First-principles data

Sc2NbB5 (Cmcm)
functional: r2SCAN
net magnetic moment μ: 0.00 μ_B/atom

ReAsSe (Pmn21)
functional: HSE06
remark: without spin-orbit coupling
theoretical electronic band gap: 0.00 eV

TiAl9Cu5S20(01-12) slab (R-3m, rhombohedral)
functional: r2SCAN
workfunction: 5.73 eV

YTb4N3 (R-3m, rhombohedral)
functional: r2SCAN
maximum zone-center phonon frequency without the nonanalytic correction: 497 1/cm
min. optical phonon freq.: 26 1/cm
frequency of Y vibrating in phase with its periodic images: 63 1/cm

FeMg2SbO6 (R3, rhombohedral)
functional: r²SCAN+U
ΔHf: -2.26 eV atom⁻¹

CuSbTe2 (C2/m, monoclinic)
functional: derived from AMSET without the carriers' screening of phonons (r²SCAN's bands fitted to HSE06's, with spin-orbit coupling), and from the phonons' Boltzmann equation (r²SCAN+rVV10)
p-type zT_max at 600 K with κ_lat extrapolated from 300 K: 1.37

InCo2Ta2Sb (P-4m2, tetragonal), temperature: 300
functional: HSE06
phonon thermal conductivity along c at 300 K from Boltzmann transport calculations with the HSE06 hybrid functional: 18.37 W m⁻¹ K⁻¹

Gd2Fe3Ni7 (C2/m), (110) surface
functional: r2SCAN
surface formation energy: 2.00 J/m²